The reaction F(g) → F(surface) on Rh(111) surface carrying 5.4 adsorbed fluorine atoms per nm², with no termination before adsorption (0.75 nm² cell) was studied in RPBE//r2SCAN+rVV10 (remark: r2SCAN+rVV10 missed its lab check; r2SCAN+rVV10's magnetism here may be an artefact), where its mean reaction energy (from zero up to this coverage) equals -3.15 eV.